- RbNaTe (Pnma): Pollmann-Büttner model on r2SCAN+rVV10, with the ions' screening binding energy of the direct exciton including lattice screening 0.0897 eV, phonon-screened direct exciton radius 12.8 Å